Crystal & System & Theory & Remark & Shortest Cu-Al distance [Å] & Shortest Cu-Sc distance [Å] & Bader charge of the Cu solute [e] & Expansion normal to the boundary, relative to the clean one [Å] \\
\hline
Cu substituting for Al at the Σ11 (113)[1-10] symmetric tilt grain boundary of L1₂ Al3Sc & GB solute coverage = 0.9 atoms nm⁻² & r2SCAN & the solute's site lies off the boundary plane & 2.60 & 2.89 & -1.00 & -0.03 \\